Computed values

G0W0@ωB97X-D3(BJ)//ωB97X-D3(BJ) predicts that gaseous HfCl4(C2H4) (name: tetrachloro(ethylene)hafnium) (remark: not checked against measurements) has a binding energy of occupied level 7, counted from the highest, with levels of like energy grouped of 14.1 eV, a binding energy of occupied level 8, counted from the highest, with levels of like energy grouped of 14.1 eV, a binding energy of occupied level 9, counted from the highest, with levels of like energy grouped of 15.9 eV, a binding energy of occupied level 10, counted from the highest, with levels of like energy grouped of 17.4 eV, a binding energy of occupied level 11, counted from the highest, with levels of like energy grouped of 20.6 eV and a binding energy of occupied level 12, counted from the highest, with levels of like energy grouped of 24.5 eV.